DFT results

[DFT-r2SCAN] NiHfSr₂O₆ (space group P4/mmm), under biaxial strain of -2.25% in the (110) plane (remark: doubtful: the average over energy may be far from the value at the Fermi level itself, and can even change the other way): density of states within about 0.2 eV of the Fermi energy = 0.402 states/eV per atom